Computed values

compound, symmetry, case, functional, E_surf [J/m^2]
Ni5N(110) slab, "I4/m, No. 87", spin polarization neglected, DFT-r2SCAN, 2.11
NiK2P(10-10) slab, "P-6m2, No. 187", spin polarization neglected, DFT-r2SCAN, 0.30